First-principles data

## cubic Ca<sub>6</sub>TiO<sub>8</sub> (#225)
r2SCAN results
CBM effective mass: 2.50 mₑ

## ScZrPd2 (P4/mmm)
r2SCAN results
volume-specific absorption cross-section σ<sub>abs</sub>/V of a small sphere in H₂O (400–700 nm): 29 μm²/μm³
volume-specific absorption cross-section σ<sub>abs</sub>/V of a small sphere in H₂O (700–1350 nm): 4.8 μm²/μm³

## K2Ti2Sn2O7 (P-3m1)
r2SCAN results
volume: 18.2 Å3/atom

## orthorhombic bismuth orthotantalate (BiTaO<sub>4</sub>) (#30)
r2SCAN results
electronic band gap at the r2SCAN level without SOC: 3.71 eV
expt.: BiTaO4 (phase not stated): band gap = 2.6 eV

## MnFe6Ge (P-6m2)
r2SCAN results
Mn local moment: -3.90 Bohr magnetons
Ge local moment: -0.16 Bohr magnetons

## orthorhombic InGaS<sub>3</sub> (#36)
r2SCAN+rVV10 results
conduction-band mass along the layers: 0.25 mₑ
density of states effective mass for electrons: 0.25 mₑ
effective density of states for electrons at T = 300 K: 3.1e+18 cm⁻³
energy of the next conduction band above the lowest one: 0.52 eV
effective mass of holes: 1.0 mₑ
effective mass of holes within the layers: 1.6 mₑ

## triclinic C<sub>11</sub>H<sub>18</sub>EuI<sub>2</sub>N<sub>4</sub>O<sub>3</sub> (#2)
r2SCAN+U results
average europium spin moment with its induced spin polarisation included: 7 Bohr magnetons

## orthorhombic LiYUSe<sub>4</sub> (#74)
r2SCAN+rVV10 results
energy offset ΔE to the next same-spin valence band: 0.07 eV

## cubic NiPd<sub>3</sub> (#221)
r2SCAN results
Ni local moment: 1.05 Bohr magnetons
Pd local moment: 0.37 Bohr magnetons

## monoclinic CaNi<sub>2</sub>O<sub>4</sub> (#15)
r2SCAN+U results
critical temperature for antiferromagnetic order: 16 K
magnetic transition temperature from mean-field theory (MFT): 24 K
T<sub>CW</sub>: -8.3 K
total magnon bandwidth W<sub>mag</sub>: 18 meV
maximum spin-wave velocity: 3.7 km s⁻¹
smallest spin wave velocity: 2.9 km s⁻¹

## cubic Li<sub>4</sub>InF<sub>7</sub> (#216)
r2SCAN results
density of states effective mass for electrons: 0.73 mₑ
effective density of states for electrons at T = 300 K: 1.6e+19 cm⁻³
energy of the next conduction band above the lowest one: 4.00 eV
effective mass of holes: 13 mₑ
density of states effective mass of holes: 24 mₑ
valence band effective density of states N<sub>v</sub> at 300 K: 2.9e+21 cm⁻³

## Ca2CuGa3 (Cm)
r2SCAN results
R(450 nm): 56 %
R(550 nm): 58 %
R(633 nm): 55 %
R(650 nm): 55 %

## tetragonal ZrTi<sub>2</sub>Pd<sub>9</sub> (#123)
r2SCAN results
bulk modulus B: 194 GPa

## monoclinic EuHfGe<sub>2</sub>O<sub>7</sub> (#5)
r2SCAN results
ρλ product along the least favorable axis: 378 ×10⁻¹⁶ Ω m²
degree of transport spin polarisation: -3 %

## rhombohedral trimagnesium diarsenide (Mg<sub>3</sub>As<sub>2</sub>) (#167)
r2SCAN shifted to the HSE06 gap results
n(E ⊥ c) at 589 nm: 3.32
refractive index n<sub>c</sub> at 589 nm: 3.37

## Pu2AsS (R-3m)
r2SCAN results
average volume of plutonium atoms by Bader partitioning: 21.5 Å³
average volume of arsenic atoms by Bader partitioning: 28.8 Å³
average volume of sulfur atoms by Bader partitioning: 25.1 Å³